DFT results

Crystal, Case, Functional, Remark, Result
MoO2Cl* dissociation to MoOCl* and O* on Mo/Si-terminated t-MoSi2(110), -, optB88-vdW//rev-vdW-DF2, this method puts whole depositions too far uphill, reaction energy with each species adsorbed separately -0.33 eV
N dopant on the O site at the 180° (010) domain wall in orthorhombic Pca2_1 Hf0.5Zr0.5O2, "cation layers stacked alternately along c, same tetragonal pattern and aligned polar layers across the wall, defect (q = -1) at nonpolar parent site (0.25, 0.25, 0.25), O site of coordination number 4, one defect for every 53 Å² of wall", r²SCAN+rVV10, "not checked against measurements; uncorrected for its images' field, which can attract the wall", "binding energy between defect and domain wall, E_b > 0 for attraction 0.004 eV; defect energy offset between the two domains, magnitude 0.004 eV"